{"formula": "cubic rubidium lithium iron fluoride (Rb3Li3Fe2F12)", "sg": "No. 230", "xc": "a learned potential, on slabs that it relaxed and DFT didn't", "mean surface energy of the equilibrium shape, from slabs that a learned potential relaxed and DFT didn't [J/m²]": 0.39, "share of the equilibrium shape on its main form of face, from slabs that a learned potential relaxed and DFT didn't [%]": 97, "flatness of the equilibrium shape, from slabs that a learned potential relaxed and DFT didn't": 1, "elongation of the equilibrium shape, from slabs that a learned potential relaxed and DFT didn't": 1, "sphericity of the equilibrium shape, from slabs that a learned potential relaxed and DFT didn't": 0.91}
{"formula": "orthorhombic zirconium telluride (Zr7Te6)", "sg": "No. 71", "xc": "r2SCAN+rVV10", "shear modulus [GPa]": 53, "Young's modulus [GPa]": 135}
{"formula": "orthorhombic Zn2I3Br(130) surface", "sg": "No. 36", "xc": "r2SCAN meta-GGA", "surface energy [J/m²]": 0.12}
{"formula": "CuSO4", "sg": "Pnma", "experiment": "formation enthalpy -184.36 kcal/mol (chalcocyanite)", "xc": "r2SCAN+U+rVV10", "formation energy [eV per atom]": -1.32}